{"compound": "alpha-GeTe", "method": "HSE06@PBE", "calculated direct band gap [eV]": 1.020}